Calculated properties

When Si2H6 adsorbed on H-terminated Si(100)-(2×1), one H per surface dimer atom (1.18 nm² of surface per supercell) is calculated with transition-state theory on r²SCAN+rVV10 (remark: not checked against measurements), the decadic logarithm of the molecular desorption rate constant in s⁻¹ at 150 °C is 12.8.
When H2 adsorbed on TiN(111), with a full layer of F in the places of the next N (0.93 nm² cell) is calculated with transition-state theory on optB88-vdW//r²SCAN+rVV10 (remark: not checked against measurements), the decadic logarithm of the molecular desorption rate constant in s⁻¹ at 150 °C is 11.6, the decadic logarithm of the molecular desorption rate constant in s⁻¹ at 250 °C is 11.6, the decadic logarithm of the molecular desorption rate constant in s⁻¹ at 350 °C is 11.5 and the decadic logarithm of the molecular desorption rate constant in s⁻¹ at 450 °C is 11.5.
We ran transition-state theory on rev-vdW-DF2//r²SCAN+rVV10 on bis(tert-butylimido)bis(dimethylamido)molybdenum adsorbed on a full inhibitor layer of 3-hexyne (bound by hexyne → C6H9* + ½ H2; 3.4 per nm²) on clean W(110) surface (1.48 nm² of surface per supercell) (remark: not checked against measurements; its electronic state is in doubt; with estimated vibrations) and found that its decadic logarithm of the molecular desorption rate constant in s⁻¹ at 150 °C is 12.5.
When tricarbonyl(2,3-dimethylbutadiene)ruthenium adsorbed on a full inhibitor layer of (dimethylamino)trimethylsilane (bound by SiMe3(NMe2) + H* → SiC3H9* + C2H7N; 2.8 per nm²), less one molecule per cell, on a-SiO2 with an OH site density of 4.1 sites/nm² (1.45 nm² of surface per supercell) is calculated with transition-state theory on optB88-vdW//r²SCAN+rVV10 (remark: not checked against measurements; one patch of a glass that a learned potential made; the slab has a lower form; with estimated vibrations), the decadic logarithm of the molecular desorption rate constant in s⁻¹ at 150 °C is 9.5, the decadic logarithm of the molecular desorption rate constant in s⁻¹ at 250 °C is 11.2 and the decadic logarithm of the molecular desorption rate constant in s⁻¹ at 350 °C is 12.4.
When a full inhibitor layer of trimethylamine (bound by NMe3 → NMe3*) on amorphous Al2O3 with 7.2 OH per nm² (1.11 nm² cell, 0.9 molecules per nm²) is calculated with transition-state theory on ωB97M-V//r²SCAN+rVV10 (remark: r2SCAN+rVV10 missed its lab check on layers' densities and losses; another form might fill its gaps; one patch of a glass that a learned potential made; the slab has a lower form; this layer may not form), the decadic logarithm of the molecular desorption rate constant in s⁻¹ at 150 °C is 1.4, the decadic logarithm of the molecular desorption rate constant in s⁻¹ at 250 °C is 4.5, the decadic logarithm of the molecular desorption rate constant in s⁻¹ at 350 °C is 6.5 and the decadic logarithm of the molecular desorption rate constant in s⁻¹ at 450 °C is 8.0.
When Mo(CO)6 adsorbed on a full inhibitor layer of butylphosphonic acid (bound by BuPO3H2 → PC4H10O3* + ½ H2; 5.9 per nm²), less one molecule per cell, on bare Mo(110) (1.54 nm² cell) is calculated with transition-state theory on optB88-vdW//r²SCAN+rVV10 (remark: not checked against measurements; the reference layer relaxed to a lower form; with estimated vibrations), the decadic logarithm of the molecular desorption rate constant in s⁻¹ at 150 °C is 10.7, the decadic logarithm of the molecular desorption rate constant in s⁻¹ at 250 °C is 11.8 and the decadic logarithm of the molecular desorption rate constant in s⁻¹ at 350 °C is 12.5.
We ran transition-state theory on optB88-vdW//r²SCAN+rVV10 on (cyclopentadienyl)trimethoxohafnium adsorbed on a full inhibitor layer of (dimethylamino)trimethylsilane (bound by SiMe3(NMe2) → SiC5H14N* + ½ H2; 1.9 per nm²) on bare Ru(0001) (1.57 nm² cell) (remark: not checked against measurements; with estimated vibrations) and found that its decadic logarithm of the molecular desorption rate constant in s⁻¹ at 150 °C is 11.1 and its decadic logarithm of the molecular desorption rate constant in s⁻¹ at 250 °C is 12.5.
When H2 adsorbed on a full inhibitor layer of trichloro(propyl)silane (bound by Si(nPr)Cl3 + H* → SiC3H7Cl2* + HCl; 2.6 per nm²) on a-Si3N4 with 4.3 NH2/nm² and 4.3 NH/nm² (1.16 nm² of surface per supercell) is calculated with transition-state theory on optB88-vdW//r²SCAN+rVV10 (remark: r2SCAN+rVV10 missed its lab check on layers' densities and losses; one patch of a glass that a learned potential made; the slab has a lower form), the decadic logarithm of the molecular desorption rate constant in s⁻¹ at 150 °C is 12.8, the decadic logarithm of the molecular desorption rate constant in s⁻¹ at 250 °C is 12.8, the decadic logarithm of the molecular desorption rate constant in s⁻¹ at 350 °C is 12.7 and the decadic logarithm of the molecular desorption rate constant in s⁻¹ at 450 °C is 12.7.
We ran transition-state theory on r²SCAN+rVV10 on HfCl4 adsorbed on a full inhibitor layer of acetylacetone (enol) (bound by Hacac → C5H7O2* + H*; 2.6 per nm²) on bare C54-TiSi2(001) (1.57 nm² cell) (remark: not checked against measurements; the slab has a lower form; with estimated vibrations) and found that its decadic logarithm of the molecular desorption rate constant in s⁻¹ at 150 °C is 12.0.
We ran transition-state theory on optB88-vdW//r²SCAN+rVV10 on tetrakis(dimethylamido)hafnium adsorbed on a full inhibitor layer of hexafluoroacetylacetone (enol) (bound by Hhfac + OH* → C5HO2F6* + H2O; 2.5 per nm²) on a-HfO2 with an OH site density of 6.7 sites/nm² (1.19 nm² of surface per supercell) (remark: not checked against measurements; one patch of a glass that a learned potential made; with estimated vibrations) and found that its decadic logarithm of the molecular desorption rate constant in s⁻¹ at 150 °C is 9.6, its decadic logarithm of the molecular desorption rate constant in s⁻¹ at 250 °C is 11.4 and its decadic logarithm of the molecular desorption rate constant in s⁻¹ at 350 °C is 12.6.
We ran transition-state theory on rev-vdW-DF2//r²SCAN+rVV10 on tricarbonyl(trimethylenemethane)ruthenium adsorbed on a full inhibitor layer of butanethiol (bound by BuSH → C4H9S* + ½ H2; 5.4 per nm²), less one molecule per cell, on clean Pt(111) surface (1.67 nm² of surface per supercell) (remark: not checked against measurements; with estimated vibrations) and found that its decadic logarithm of the molecular desorption rate constant in s⁻¹ at 150 °C is 12.7.
We ran transition-state theory on rev-vdW-DF2//r²SCAN+rVV10 on a full inhibitor layer of pyridine (bound by pyridine → pyridine*) on a-Ta2O5 with an OH site density of 4.7 sites/nm² (1.27 nm² surface unit cell, packing density 1.6 molecules/nm²) (remark: r2SCAN+rVV10 missed its lab check on layers' densities and losses; one more molecule would fit; one patch of a glass that a learned potential made; the slab has a lower form) and found that its decadic logarithm of the molecular desorption rate constant in s⁻¹ at 150 °C is 4.7, its decadic logarithm of the molecular desorption rate constant in s⁻¹ at 250 °C is 7.1, its decadic logarithm of the molecular desorption rate constant in s⁻¹ at 350 °C is 8.7 and its decadic logarithm of the molecular desorption rate constant in s⁻¹ at 450 °C is 9.8.
When H2 adsorbed on a full inhibitor layer of butylphosphonic acid (bound by BuPO3H2 + OH* → PC4H10O3* + H2O; 4.5 per nm²) on hydroxylated m-ZrO2(-111) with 4.5 bridging OH/nm² (1.33 nm² of surface per supercell) is calculated with transition-state theory on ωB97M-V//r²SCAN+rVV10 (remark: r2SCAN+rVV10 missed its lab check on layers' densities and losses; the reference surface relaxed to a lower form), the decadic logarithm of the molecular desorption rate constant in s⁻¹ at 150 °C is 11.7, the decadic logarithm of the molecular desorption rate constant in s⁻¹ at 250 °C is 11.7, the decadic logarithm of the molecular desorption rate constant in s⁻¹ at 350 °C is 11.7 and the decadic logarithm of the molecular desorption rate constant in s⁻¹ at 450 °C is 11.6.
We ran transition-state theory on optB88-vdW//r²SCAN+rVV10 on Hf(NO3)4 adsorbed on a full inhibitor layer of aniline (bound by aniline → C6H6N* + ½ H2; 5.4 per nm²), less one molecule per cell, on clean Cu(111) surface (1.48 nm² of surface per supercell) (remark: not checked against measurements; with estimated vibrations) and found that its decadic logarithm of the molecular desorption rate constant in s⁻¹ at 150 °C is 11.1 and its decadic logarithm of the molecular desorption rate constant in s⁻¹ at 250 °C is 12.4.
We ran transition-state theory on optB88-vdW//r²SCAN+rVV10 on HfCl4 adsorbed on a full inhibitor layer of (dimethylamino)trimethylsilane (bound by SiMe3(NMe2) + H* → SiC3H9* + C2H7N; 3.4 per nm²) on a-TiO2 with an OH site density of 4.1 sites/nm² (1.46 nm² of surface per supercell) (remark: not checked against measurements; it binds more strongly between the inhibitors; one patch of a glass that a learned potential made; rates may be too high at low temperature; with estimated vibrations) and found that its decadic logarithm of the molecular desorption rate constant in s⁻¹ at 150 °C is 10.6, its decadic logarithm of the molecular desorption rate constant in s⁻¹ at 250 °C is 11.8 and its decadic logarithm of the molecular desorption rate constant in s⁻¹ at 350 °C is 12.5.
We ran transition-state theory on optB88-vdW//r²SCAN+rVV10 on bis(ethylcyclopentadienyl)ruthenium adsorbed on a full inhibitor layer of acetylacetone (enol) (bound by Hacac + OH* → C5H7O2* + H2O; 2.8 per nm²) on native copper oxide modeled as Cu2O(100) with 5.6 bridging OH nm⁻² (1.43 nm² of surface per supercell) (remark: not checked against measurements; with estimated vibrations) and found that its decadic logarithm of the molecular desorption rate constant in s⁻¹ at 150 °C is 9.7, its decadic logarithm of the molecular desorption rate constant in s⁻¹ at 250 °C is 11.3 and its decadic logarithm of the molecular desorption rate constant in s⁻¹ at 350 °C is 12.4.